We ran r2SCAN-D4//ωB97X-D3(BJ) on the dissociative (e,2e) ionization of gas-phase RuI(CO) to CO⁺ and neutral RuI (remark: not checked against measurements; a ground state's spin is unsure) and found that its reaction threshold energy from thermochemistry at 0 K is 16.08 eV.
We ran HSE06 hybrid DFT on Pd$_\text{Ge}$ in zinc-blende GeSi (F$\bar{4}$3m, no. 216) (remark: less sure for a partly filled d or f shell; a charge may not be stable) and found that its (-1/-2) level relative to the valence band maximum is 1.00 eV and its (-1/-2) level's depth below the conduction band minimum is 0.09 eV.
When Er on In's site in bixbyite In2O3 (Ia-3) (on the 24d site with 6 O neighbours at a mean 2.19 Å) is calculated with r2SCAN meta-GGA (remark: this charge state isn't settled), the Bader charge of the Er atom in charge state +2 is 2.17 e.
We ran r2SCAN meta-GGA on an O atom (bonded to 1 Ga and 3 Zn; 3.60 Å from the defect) at an O vacancy holding one H (charge +1; as H on metal; the missing O was bonded to 4 Zn; nearest metals Zn at 1.8 Å, Zn at 2.0 Å, Zn at 2.5 Å, Zn at 3.0 Å and Ga at 3.0 Å) in amorphous Ga-Zn oxide (Ga:Zn = 1:2) (remark: such values missed their lab check; a learned potential made the glass) and found that its oxygen-17 quadrupolar coupling C_Q is -1.90 MHz and its electric field gradient asymmetry parameter is 0.78.
When Pd5Al3 (Pbam) (r2SCAN structure, axes c < a < b) is calculated with HSE06 hybrid DFT, the Sharvin conductance per unit area through the (001) plane is 0.454 ×10¹⁵ S/m², the Sharvin conductance per unit area through the (100) plane is 0.406 ×10¹⁵ S/m², the Sharvin conductance per unit area through the (010) plane is 0.412 ×10¹⁵ S/m², the Sharvin conductance per unit area through the (110) plane is 0.403 ×10¹⁵ S/m², the Sharvin conductance per unit area through the (101) plane is 0.432 ×10¹⁵ S/m² and the Sharvin conductance per unit area through the (011) plane is 0.457 ×10¹⁵ S/m².
When a freestanding (100)-oriented cubic fluorite CeO$_{2}$ (Fm-3m) film 6 cation layers thick (29 Å² surface cell, 3 H$_{2}$O added to each of the top and bottom faces) is calculated with PBEsol on r2SCAN+rVV10 geometries (remark: not checked against measurements; some molecules are loosely bound and turn easily; sensitive to the arrangement of H), the absolute value of the vacuum-level discontinuity across the film is 0.28 eV.
We ran PBEsol ΔSCF on r2SCAN+rVV10 geometries on an O atom (bonded to C and Bi; one of 3 alike) of gaseous tris(tert-butoxo)bismuth (Bi(OtBu)3) (isolated molecule) (remark: its lab check passed, but lacked some of these elements) and found that its O 1s XPS binding energy on the vacuum scale with single-line experimental calibration is 536.12 eV and its XPS chemical shift of O 1s vs. O bonded to 2 H in H$_{2}$O(g) is -3.78 eV.
We ran r2SCAN+rVV10 on Pbca-HfO$_{2}$ (antipolar orthorhombic polymorph) (in-plane lattice fixed to the polar phase's (111) plane at +1% biaxial strain, most stable orientation of this phase) (remark: not checked against measurements) and found that its computed energy band gap is 4.81 eV.